Simulation summary

- ZnAg2Ca3 (P4/mmm, No. 123): LDA (remark: doubtful: it includes the strain energy of another functional's geometry) formation energy -0.26 eV per atom
- Sb2SSeI2 (Pm, No. 6), 2D sheet, thickness 1 layer: HSE06+D3(BJ) (remark: doubtful: it includes the strain energy of another functional's geometry) formation energy -0.35 eV per atom
- NbSeTe (R3m, No. 160), 2D sheet, thickness 1 layer: rVV10 formation energy -0.46 eV per atom
- TiSnAg2S4 (Pmn21, No. 31): r2SCAN formation energy -0.70 eV per atom
- MoHfN2 (P-6m2, No. 187): SevenNet-0 (machine-learned potential) (remark: doubtful: it relaxed to a cell whose proportions differ from the given one's by over 8%) formation energy -0.96 eV per atom
- Sc2Hf5ZrN8 (I4/mmm): PET-OMat-S (machine-learned potential) formation energy -1.90 eV per atom
- Pd8SbP2 (C2/m, No. 12): HSE06 (remark: doubtful: it includes the strain energy of another functional's geometry) formation energy -0.66 eV per atom
- Sn4TiS9Se (Cm, No. 8): r2SCAN+D3(BJ) formation energy -0.74 eV per atom
- Cr2ScTe4 (C2/m, No. 12): HSE06 (remark: doubtful: it includes the strain energy of another functional's geometry) formation energy -0.83 eV per atom
- SrGe2P2 (R-3m, No. 166): rVV10 formation energy -0.47 eV per atom
- In6AlAs6Sb (R3m): SOGGA formation energy -0.13 eV per atom
- BiTaY2O8 (I-4m2, No. 119): MACE-MPA-0 (machine-learned potential) formation energy -2.66 eV per atom
- MoCu2Br6 (R-3, No. 148), 2D sheet, thickness 1 layer: r2SCAN+rVV10 formation energy -0.66 eV per atom
- ordered CdSnP0.5Sb1.5 (C2, No. 5): MS-PBEl formation energy -0.02 eV per atom
- In3MgCa3Sr (R3m, No. 160): r2SCAN+SOC (remark: doubtful: it includes the strain energy of another functional's geometry) formation energy -0.46 eV per atom
- MoGeSi (P4/mmm, No. 123): LDA (remark: doubtful: it includes the strain energy of another functional's geometry) formation energy -0.36 eV per atom
- Au3In3S3TeSe2 (Cm): PET-OMat-S (machine-learned potential) formation energy -0.24 eV per atom
- InLi2SbSe4 (I-4m2, No. 119): MS-B86bl formation energy -0.68 eV per atom
- Co6TiSi6 (P6/mmm, No. 191): HSE06 (remark: doubtful: it includes the strain energy of another functional's geometry) formation energy -0.35 eV per atom
- SnInAu2 (Pmmn, No. 59): PET-OMAD-S (machine-learned potential) formation energy -0.22 eV per atom
- Rb2AsOF5 (I4mm): r2SCAN+D3(BJ) formation energy -2.57 eV per atom
- Sc6RuTe2 (P-62m): WC (remark: doubtful: it includes the strain energy of another functional's geometry) formation energy -0.77 eV per atom
- In5N4P (R3m): LDA formation energy -0.20 eV per atom
- TaSiP (P4/nmm): r2SCAN formation energy -0.66 eV per atom